Relaxed structures from a DFT study of interstitial Zn at the As core of the Lomer edge dislocation in GaAs (F-43m)

They can include metastable forms and reference structures, such as a clean host or a free molecule. Learned potentials proposed many of the starting structures, and made any amorphous part.

The defect in the dipole's cell (As280Ga280Zn), relaxed in r2SCAN:
561
Lattice="19.9079 -20.1493 -2.0116 19.9108 20.1493 1.9971 0 0 16.0337" pbc="T T T"
Ga 19.963 -18.001 -0.003
As 22.053 -16.563 -0.007
As 18.093 -16.499 -0.004
Ga 24.433 -12.284 -0.008
Ga 20.443 -12.247 -0.007
Ga 16.545 -12.143 -0.005
Ga 12.63 -11.981 -0.004
As 26.51 -10.885 -0.008
As 18.531 -10.756 -0.006
As 22.454 -10.812 -0.008
As 10.615 -10.676 -0.004
As 14.637 -10.681 -0.005
Ga 8.633 -6.677 -0.003
Ga 12.597 -6.677 -0.005
Ga 16.495 -6.567 -0.005
Ga 20.363 -6.478 -0.008
Ga 24.374 -6.472 -0.009
Ga 28.471 -6.388 -0.021
Ga 32.575 -6.383 -0.019
As 10.614 -5.364 -0.003
As 6.728 -5.226 -0.002
As 14.502 -5.226 -0.004
As 18.351 -5.039 -0.006
As 22.312 -5.03 -0.007
As 26.349 -4.981 -0.008
As 34.699 -4.98 -0.009
As 30.52 -4.884 -0.006
Ga 9.399 -1.24 -0.003
Ga 11.832 -1.241 -0.003
Ga 5.561 -0.824 -0.001
Ga 15.67 -0.823 -0.006
Ga 1.559 -0.743 0
Ga 19.674 -0.743 -0.007
Ga 23.689 -0.702 -0.007
Ga 37.367 -0.703 -0.012
Ga 27.675 -0.596 0.003
Ga 33.405 -0.589 0.007
Ga 30.562 -1.5 0.16
As 19.567 -19.402 1.999
Ga 18.3 -15.087 2.002
Ga 22.262 -15.14 1.998
As 20.335 -13.669 1.999
As 24.349 -13.737 1.996
As 16.478 -13.519 2
Ga 18.529 -9.362 1.998
Ga 22.454 -9.366 1.996
Ga 26.503 -9.392 1.996
Ga 30.524 -9.398 1.994
Ga 10.615 -9.334 2
Ga 14.625 -9.335 1.999
As 8.606 -8.019 2.002
As 12.623 -8.019 2
As 16.576 -7.935 1.999
As 20.468 -7.901 1.997
As 24.462 -7.93 1.996
As 28.51 -7.873 1.999
Ga 10.615 -4.031 2.001
Ga 6.848 -3.866 2.002
Ga 14.384 -3.866 2
Ga 18.15 -3.627 1.998
Ga 22.108 -3.599 1.997
Ga 26.18 -3.517 1.992
Ga 34.866 -3.512 1.988
As 8.792 -2.514 2.001
As 12.438 -2.515 2.001
As 5.127 -2.215 2.003
As 16.104 -2.214 1.998
As 20.034 -2.147 1.998
As 24.027 -2.116 1.996
As 37.023 -2.115 1.991
As 28.158 -2.01 2.001
As 32.889 -2.005 1.994
Ga 8.187 1.909 2.003
Ga 13.045 1.909 2
Ga 4.062 2.099 2.005
Ga 17.171 2.098 1.998
Ga 21.179 2.148 2
Ga 25.105 2.225 2.015
Ga 35.95 2.23 2.013
Ga 28.788 2.682 2.012
Ga 32.263 2.679 2.009
As 10.616 3.107 2.002
As 6.245 3.468 2.003
As 14.987 3.467 2
As 19.088 3.585 1.999
As 23.05 3.647 2
As 26.765 3.933 1.997
As 34.285 3.933 1.995
As 30.526 4.272 1.993
Ga 8.601 7.719 2.002
Ga 12.632 7.719 2.001
Ga 16.708 7.865 2
Ga 20.699 7.901 1.998
Ga 24.595 8.007 1.996
Ga 28.511 8.168 1.994
As 10.616 9.243 2.003
As 14.63 9.265 2.001
As 18.686 9.337 1.999
As 22.609 9.394 1.996
As 26.503 9.468 1.995
Ga 24.646 13.583 1.995
Ga 16.766 13.677 2
Ga 20.777 13.671 1.998
As 18.829 15.12 1.999
As 22.79 15.11 1.997
Zn 30.468 -3.503 2.057
Ga 19.957 -18.002 4.003
As 22.049 -16.565 4.001
As 18.084 -16.505 4.004
Ga 24.433 -12.284 4
Ga 20.443 -12.247 4.003
Ga 16.545 -12.142 4.004
Ga 12.63 -11.98 4.005
As 26.511 -10.885 4
As 18.532 -10.755 4.003
As 22.455 -10.811 4.001
As 10.615 -10.675 4.005
As 14.637 -10.68 4.003
Ga 8.633 -6.677 4.006
Ga 12.597 -6.677 4.004
Ga 16.495 -6.567 4.003
Ga 20.365 -6.477 4.001
Ga 24.379 -6.467 3.999
Ga 28.48 -6.388 4.02
Ga 32.567 -6.384 4.014
As 10.614 -5.364 4.005
As 6.728 -5.226 4.006
As 14.502 -5.227 4.004
As 18.351 -5.039 4.002
As 22.314 -5.029 4
As 26.358 -4.978 3.996
As 34.69 -4.975 3.992
As 30.52 -4.898 4.036
Ga 9.399 -1.24 4.005
Ga 11.832 -1.24 4.005
Ga 5.559 -0.823 4.008
Ga 15.672 -0.823 4.003
Ga 1.551 -0.742 4.01
Ga 19.681 -0.743 4.003
Ga 23.712 -0.697 4.003
Ga 37.34 -0.696 3.997
Ga 27.78 -0.613 3.995
Ga 33.275 -0.611 3.986
As 7.753 0.529 4.007
As 13.478 0.529 4.004
As 3.684 0.695 4.009
As 17.547 0.695 4.002
As 21.574 0.747 4.002
As 25.598 0.83 4.008
As 35.456 0.833 4.003
As 29.28 1.332 4.002
As 31.772 1.332 4.002
Ga 10.616 4.634 4.006
Ga 6.405 4.91 4.008
Ga 14.827 4.91 4.004
Ga 18.879 5.009 4.003
Ga 22.842 5.06 4.006
Ga 26.677 5.306 4.003
Ga 34.374 5.306 4
Ga 30.526 5.574 3.999
As 8.582 6.214 4.007
As 12.65 6.214 4.005
As 16.791 6.412 4.004
As 20.806 6.48 4.003
As 24.662 6.63 4.001
As 28.516 6.834 3.999
As 32.535 6.835 3.997
Ga 14.638 10.758 4.005
Ga 18.686 10.782 4.003
Ga 22.612 10.788 4.001
Ga 26.515 10.814 4
As 16.678 12.219 4.005
As 20.672 12.248 4.002
As 24.564 12.214 4
As 12.629 12.276 4.008
Ga 22.992 16.522 4.002
Ga 19.033 16.552 4.003
As 21.108 18.003 4.001
As 19.558 -19.405 6.005
Ga 18.297 -15.091 6.007
Ga 22.261 -15.141 6.005
As 20.333 -13.67 6.006
As 24.348 -13.738 6.004
As 16.476 -13.52 6.007
Ga 18.529 -9.361 6.007
Ga 22.455 -9.365 6.004
Ga 26.496 -9.402 6.009
Ga 10.615 -9.333 6.009
Ga 14.625 -9.335 6.008
As 8.606 -8.018 6.01
As 12.623 -8.018 6.008
As 16.576 -7.935 6.008
As 20.469 -7.901 6.006
As 24.463 -7.93 6.003
As 28.502 -7.891 6.013
Ga 10.615 -4.031 6.009
Ga 6.846 -3.865 6.01
Ga 14.385 -3.865 6.008
Ga 18.156 -3.626 6.006
Ga 22.125 -3.597 6.004
Ga 26.218 -3.521 5.997
Ga 34.831 -3.52 5.995
Ga 30.525 -3.387 5.998
As 8.791 -2.514 6.009
As 12.439 -2.515 6.01
As 5.123 -2.215 6.011
As 16.108 -2.215 6.007
As 20.044 -2.149 6.006
As 24.053 -2.118 6.003
As 36.996 -2.118 5.998
As 28.218 -2.025 5.993
As 32.833 -2.023 5.988
Ga 8.185 1.909 6.011
Ga 13.046 1.909 6.008
Ga 4.059 2.098 6.013
Ga 17.174 2.098 6.006
Ga 21.184 2.147 6.007
Ga 25.116 2.213 6.01
Ga 35.937 2.215 6.005
Ga 28.792 2.678 6.002
Ga 32.26 2.677 6.001
As 10.616 3.107 6.01
As 6.243 3.467 6.011
As 14.989 3.467 6.008
As 19.091 3.584 6.007
As 23.058 3.642 6.008
As 26.768 3.93 6.004
As 34.283 3.93 6.002
As 30.526 4.274 6.002
Ga 8.601 7.719 6.011
Ga 12.632 7.719 6.01
Ga 16.707 7.866 6.008
Ga 20.698 7.902 6.007
Ga 24.595 8.007 6.005
Ga 28.511 8.169 6.003
As 10.616 9.243 6.01
As 14.629 9.265 6.009
As 18.686 9.337 6.008
As 22.609 9.395 6.005
As 26.503 9.468 6.004
Ga 24.646 13.583 6.004
Ga 16.761 13.684 6.007
Ga 20.776 13.672 6.006
As 18.827 15.121 6.006
As 22.789 15.11 6.005
Ga 19.954 -18.003 8.008
As 22.047 -16.566 8.008
As 18.079 -16.509 8.008
Ga 24.43 -12.288 8.01
Ga 20.443 -12.247 8.008
Ga 16.544 -12.142 8.01
Ga 12.629 -11.98 8.012
As 26.507 -10.892 8.01
As 18.531 -10.756 8.011
As 22.455 -10.812 8.007
As 10.615 -10.675 8.013
As 14.636 -10.681 8.012
Ga 8.633 -6.677 8.014
Ga 12.597 -6.676 8.012
Ga 16.496 -6.566 8.012
Ga 20.366 -6.477 8.009
Ga 24.377 -6.47 8.006
Ga 28.467 -6.381 8.007
Ga 32.583 -6.381 8.006
As 10.614 -5.364 8.013
As 6.728 -5.226 8.014
As 14.502 -5.226 8.012
As 18.353 -5.039 8.01
As 22.316 -5.028 8.008
As 26.355 -4.976 8.004
As 34.695 -4.976 8.002
As 30.525 -4.856 8.015
Ga 9.399 -1.24 8.013
Ga 11.832 -1.24 8.013
Ga 5.555 -0.824 8.016
Ga 15.675 -0.823 8.011
Ga 1.544 -0.743 8.016
Ga 19.687 -0.743 8.01
Ga 23.723 -0.699 8.007
Ga 37.327 -0.699 8.001
Ga 27.814 -0.627 7.999
Ga 33.236 -0.627 7.995
As 7.751 0.528 8.015
As 13.479 0.528 8.012
As 3.68 0.694 8.017
As 17.55 0.694 8.01
As 21.581 0.744 8.009
As 25.617 0.818 8.007
As 35.434 0.819 8.001
As 29.281 1.338 8.004
As 31.77 1.338 8.003
Ga 10.616 4.633 8.014
Ga 6.404 4.91 8.015
Ga 14.828 4.909 8.012
Ga 18.88 5.008 8.01
Ga 22.844 5.057 8.01
Ga 26.679 5.304 8.007
Ga 34.372 5.304 8.004
Ga 30.526 5.574 8.006
As 8.582 6.213 8.014
As 12.65 6.213 8.013
As 16.792 6.411 8.011
As 20.808 6.478 8.011
As 24.664 6.629 8.008
As 28.516 6.834 8.007
As 32.535 6.835 8.005
Ga 10.617 10.744 8.017
Ga 14.644 10.75 8.017
Ga 18.686 10.784 8.011
Ga 22.612 10.789 8.009
Ga 26.516 10.814 8.008
As 16.677 12.22 8.011
As 20.672 12.248 8.01
As 24.565 12.214 8.008
As 12.637 12.262 8.02
Ga 22.985 16.523 8.009
Ga 19.016 16.553 8.009
As 21.098 18.001 8.009
As 19.562 -19.403 10.013
Ga 18.299 -15.088 10.008
Ga 22.26 -15.143 10.012
As 20.334 -13.669 10.011
As 24.346 -13.741 10.012
As 16.477 -13.52 10.014
Ga 18.529 -9.362 10.014
Ga 22.453 -9.368 10.012
Ga 26.497 -9.399 10.011
Ga 10.615 -9.333 10.018
Ga 14.625 -9.335 10.016
As 8.606 -8.019 10.019
As 12.623 -8.018 10.017
As 16.576 -7.935 10.016
As 20.469 -7.901 10.013
As 24.462 -7.931 10.011
As 28.507 -7.883 10.009
Ga 10.615 -4.031 10.018
Ga 6.846 -3.865 10.018
Ga 14.386 -3.865 10.017
Ga 18.157 -3.626 10.014
Ga 22.126 -3.598 10.012
Ga 26.217 -3.523 10.009
Ga 34.833 -3.523 10.007
Ga 30.526 -3.36 10.006
As 8.791 -2.513 10.018
As 12.439 -2.515 10.018
As 5.122 -2.215 10.02
As 16.108 -2.215 10.015
As 20.045 -2.149 10.014
As 24.054 -2.118 10.012
As 36.995 -2.118 10.007
As 28.217 -2.024 10.01
As 32.833 -2.023 10.009
Ga 8.184 1.908 10.019
Ga 13.047 1.909 10.016
Ga 4.057 2.097 10.02
Ga 17.175 2.097 10.014
Ga 21.186 2.146 10.012
Ga 25.121 2.209 10.007
Ga 35.931 2.21 10.001
Ga 28.791 2.677 10.006
Ga 32.26 2.677 10.005
As 10.616 3.105 10.018
As 6.242 3.466 10.019
As 14.989 3.466 10.016
As 19.093 3.583 10.014
As 23.061 3.639 10.012
As 26.768 3.93 10.01
As 34.282 3.93 10.008
As 30.525 4.272 10.009
Ga 8.6 7.715 10.02
Ga 12.633 7.715 10.018
Ga 16.71 7.862 10.017
Ga 20.699 7.902 10.013
Ga 24.596 8.007 10.011
Ga 28.512 8.168 10.011
As 10.617 9.238 10.019
As 14.633 9.259 10.018
As 18.686 9.337 10.015
As 22.609 9.394 10.013
As 26.504 9.468 10.012
Ga 24.645 13.583 10.012
Ga 16.765 13.68 10.015
Ga 20.775 13.673 10.014
As 18.825 15.121 10.014
As 22.788 15.11 10.014
Ga 19.962 -18.002 12.015
As 22.051 -16.565 12.017
As 18.092 -16.499 12.013
Ga 24.43 -12.287 12.015
Ga 20.442 -12.248 12.017
Ga 16.544 -12.143 12.018
Ga 12.63 -11.981 12.02
As 26.508 -10.89 12.014
As 18.531 -10.756 12.019
As 22.454 -10.813 12.016
As 10.615 -10.676 12.022
As 14.637 -10.681 12.02
Ga 8.633 -6.677 12.023
Ga 12.597 -6.676 12.021
Ga 16.496 -6.566 12.02
Ga 20.364 -6.478 12.017
Ga 24.373 -6.473 12.015
Ga 28.458 -6.393 12.013
Ga 32.592 -6.392 12.013
As 10.614 -5.364 12.022
As 6.728 -5.226 12.022
As 14.502 -5.226 12.021
As 18.352 -5.039 12.018
As 22.314 -5.029 12.017
As 26.35 -4.979 12.014
As 34.699 -4.978 12.013
As 30.525 -4.878 11.985
Ga 9.399 -1.24 12.022
Ga 11.832 -1.24 12.022
Ga 5.557 -0.824 12.024
Ga 15.674 -0.823 12.019
Ga 1.547 -0.743 12.024
Ga 19.684 -0.743 12.017
Ga 23.716 -0.698 12.014
Ga 37.335 -0.698 12.009
Ga 27.797 -0.618 12.01
Ga 33.253 -0.617 12.009
As 7.752 0.528 12.024
As 13.479 0.529 12.02
As 3.682 0.694 12.025
As 17.549 0.695 12.018
As 21.577 0.746 12.016
As 25.606 0.823 12.013
As 35.445 0.824 12.006
As 29.28 1.335 12.01
As 31.77 1.335 12.008
Ga 10.616 4.631 12.022
Ga 6.404 4.908 12.023
Ga 14.829 4.908 12.02
Ga 18.88 5.007 12.018
Ga 22.842 5.059 12.013
Ga 26.678 5.306 12.012
Ga 34.373 5.306 12.009
Ga 30.526 5.572 12.014
As 8.582 6.21 12.023
As 12.65 6.21 12.022
As 16.793 6.409 12.02
As 20.807 6.479 12.017
As 24.663 6.629 12.015
As 28.517 6.833 12.015
As 32.534 6.834 12.014
Ga 10.617 10.743 12.023
Ga 14.645 10.75 12.02
Ga 18.688 10.781 12.019
Ga 22.612 10.788 12.017
Ga 26.516 10.814 12.016
As 16.679 12.219 12.019
As 20.672 12.248 12.018
As 24.565 12.214 12.016
As 12.634 12.267 12.019
Ga 22.984 16.523 12.018
Ga 19.015 16.552 12.018
As 21.097 18.001 12.018
As 19.578 -19.399 14.023
Ga 18.299 -15.088 14.022
Ga 22.262 -15.141 14.022
As 20.334 -13.669 14.022
As 24.349 -13.738 14.021
As 16.477 -13.52 14.024
Ga 18.528 -9.362 14.023
Ga 22.453 -9.368 14.02
Ga 26.495 -9.402 14.017
Ga 10.615 -9.334 14.026
Ga 14.625 -9.335 14.024
As 8.606 -8.019 14.027
As 12.623 -8.019 14.025
As 16.576 -7.936 14.024
As 20.468 -7.902 14.022
As 24.461 -7.932 14.02
As 28.503 -7.889 14.016
Ga 10.615 -4.032 14.026
Ga 6.847 -3.866 14.027
Ga 14.384 -3.866 14.025
Ga 18.153 -3.627 14.023
Ga 22.115 -3.6 14.022
Ga 26.186 -3.531 14.023
Ga 34.863 -3.531 14.022
Ga 30.516 -3.436 14.001
As 8.792 -2.513 14.026
As 12.439 -2.515 14.026
As 5.125 -2.215 14.029
As 16.105 -2.214 14.024
As 20.038 -2.148 14.023
As 24.038 -2.115 14.021
As 37.012 -2.115 14.017
As 28.176 -2.019 14.019
As 32.876 -2.015 14.022
Ga 8.186 1.909 14.028
Ga 13.046 1.909 14.024
Ga 4.061 2.098 14.029
Ga 17.172 2.098 14.022
Ga 21.18 2.147 14.019
Ga 25.105 2.225 14.002
Ga 35.95 2.229 13.992
Ga 28.787 2.681 14.004
Ga 32.264 2.678 14.003
As 10.616 3.106 14.027
As 6.244 3.467 14.028
As 14.988 3.466 14.025
As 19.09 3.585 14.023
As 23.05 3.647 14.018
As 26.764 3.933 14.017
As 34.285 3.933 14.015
As 30.526 4.27 14.021
Ga 8.6 7.715 14.026
Ga 12.633 7.715 14.025
Ga 16.71 7.862 14.023
Ga 20.7 7.901 14.021
Ga 24.596 8.006 14.02
Ga 28.511 8.168 14.019
As 10.616 9.239 14.026
As 14.632 9.26 14.024
As 18.687 9.336 14.023
As 22.61 9.394 14.021
As 26.503 9.468 14.02
Ga 24.646 13.583 14.02
Ga 16.769 13.677 14.024
Ga 20.777 13.671 14.022
As 18.828 15.121 14.023
As 22.789 15.11 14.022
As 7.754 0.529 16.032
As 13.477 0.529 16.029
As 3.688 0.696 16.034
As 17.544 0.696 16.027
As 21.565 0.749 16.026
As 25.552 0.855 16.023
As 35.513 0.864 16.016
As 29.26 1.35 16.025
As 31.791 1.345 16.024
Ga 10.616 4.633 16.031
Ga 6.405 4.91 16.032
Ga 14.828 4.909 16.029
Ga 18.879 5.008 16.027
Ga 22.843 5.06 16.026
Ga 26.677 5.304 16.025
Ga 34.374 5.304 16.022
Ga 30.526 5.574 16.024
As 8.582 6.213 16.032
As 12.65 6.213 16.031
As 16.792 6.411 16.029
As 20.807 6.479 16.027
As 24.663 6.629 16.025
As 28.516 6.833 16.023
As 32.535 6.833 16.022
Ga 10.617 10.743 16.029
Ga 14.645 10.749 16.027
Ga 18.688 10.781 16.028
Ga 22.612 10.787 16.025
Ga 26.516 10.814 16.024
As 16.68 12.217 16.028
As 20.672 12.247 16.026
As 24.565 12.214 16.025
As 12.636 12.263 16.028
Ga 19.027 16.549 16.028
Ga 22.989 16.521 16.027
As 21.104 18.002 16.027
